Relaxed structures from a DFT study of N on O's site next to a vacancy of O in La2O3 (P-3m1); on the O site with 6 La at a mean 2.73 Å and the O site with 4 La at a mean 2.39 Å

They can include metastable forms, forms that only their symmetry keeps from distorting, and reference structures, such as a clean host or a free molecule. Many lattices were held, and may come from another functional. Learned potentials proposed many of the starting structures, and made any amorphous part.

A supercell with the defect (48 La, 1 N and 70 O atoms, net moment 1 μB), relaxed in HSE06:
119
Lattice="0 13.6321 0 11.8057 -6.816 0 0 -6.816 -12.254" pbc="T T T"
O 1.972 -3.397 -12.252
O 5.898 -3.396 -12.252
O 0.01 -0.015 -12.238
O 3.933 -0.033 -12.185
O 7.862 -0.014 -12.238
O 1.917 3.374 -12.232
O 5.953 3.374 -12.233
La 5.912 -7.969 -10.758
La 3.935 -4.576 -10.753
La 11.796 -4.529 -10.769
La 7.881 2.286 -10.769
La 1.959 5.664 -10.758
La 9.871 -7.94 -10.734
La 0.001 -4.545 -10.736
La 7.87 -4.546 -10.736
La 1.988 -1.134 -10.709
La 5.882 -1.134 -10.709
La 9.806 -1.125 -10.734
La 3.935 2.264 -10.742
O 7.89 -9.072 -10.111
O 1.964 -5.696 -10.096
O 5.906 -5.696 -10.097
O 9.843 -5.678 -10.092
O 0.037 -2.264 -10.052
O 3.935 -2.314 -10.05
O 7.834 -2.264 -10.053
O 11.786 -2.254 -10.111
O 1.95 1.144 -10.074
O 5.921 1.144 -10.075
O 9.834 1.138 -10.092
O 3.935 4.528 -10.1
O 11.8 -11.369 -8.315
O 5.913 -7.971 -8.326
O 9.851 -7.951 -8.306
O 3.935 -4.591 -8.296
O 7.876 -4.552 -8.315
O 11.786 -4.512 -8.33
O 9.825 -1.135 -8.305
O 3.935 2.229 -8.266
O 7.89 2.303 -8.33
O 1.957 5.661 -8.326
O 2.025 -1.109 -8.216
O 5.844 -1.109 -8.217
La 11.788 -2.25 -7.659
La 1.886 1.193 -7.682
La 5.984 1.193 -7.683
La 3.935 4.549 -7.652
La 7.888 4.566 -7.659
La 5.923 -5.7 -7.648
La 9.841 -5.681 -7.648
La 3.935 -2.386 -7.641
La 0.018 -2.284 -7.63
La 7.851 -2.283 -7.63
La 9.837 1.135 -7.648
La 1.948 7.931 -7.647
O 11.75 -6.764 -6.168
O 1.889 -3.475 -6.184
O 5.98 -3.475 -6.184
O 7.923 0.051 -6.165
O 3.935 6.727 -6.157
O 7.868 -6.824 -6.136
O 9.845 -3.405 -6.131
O 1.962 3.416 -6.131
O 5.908 3.415 -6.13
O 9.832 3.41 -6.132
O 0.002 6.808 -6.136
La 9.815 -7.956 -4.611
La 7.884 -4.557 -4.607
La 3.935 -4.501 -4.585
La 9.861 -1.14 -4.611
La 0.012 2.269 -4.618
La 7.859 2.269 -4.618
La 11.793 2.259 -4.607
La 3.936 2.368 -4.562
La 1.971 5.702 -4.608
La 5.9 5.703 -4.608
La 1.915 -1.19 -4.546
La 5.957 -1.188 -4.545
O 9.851 -5.688 -3.955
N 3.935 -2.223 -4.018
O 2.014 1.125 -3.997
O 5.857 1.125 -3.995
O 9.825 1.128 -3.955
O 0.015 4.546 -3.96
O 7.855 4.545 -3.96
O 7.916 -2.297 -3.938
O 11.76 4.519 -3.939
O 3.936 4.575 -3.928
O 1.954 7.961 -3.949
O 5.917 7.962 -3.948
O 7.893 -4.554 -2.153
O 9.86 -1.138 -2.168
O 0.025 2.268 -2.191
O 3.935 2.307 -2.165
O 7.846 2.268 -2.19
O 11.783 2.262 -2.153
O 1.973 5.694 -2.163
O 5.898 5.695 -2.162
O 9.817 5.678 -2.168
O 1.908 -1.135 -2.134
O 5.963 -1.134 -2.132
O 3.935 9.069 -2.133
La 3.936 -2.259 -1.604
La 9.867 -5.69 -1.519
La 7.912 -2.284 -1.495
La 1.978 1.135 -1.522
La 5.893 1.137 -1.521
La 9.81 1.127 -1.519
La 0.021 4.543 -1.514
La 7.85 4.544 -1.514
La 11.766 4.532 -1.496
La 3.935 4.57 -1.482
La 1.948 7.963 -1.512
La 5.924 7.964 -1.511
O 11.78 -6.792 -0.011
O 9.875 -3.404 -0.001
O 3.934 0.047 -0.03
O 7.899 0.024 -0.009
O 9.803 3.412 -0.001
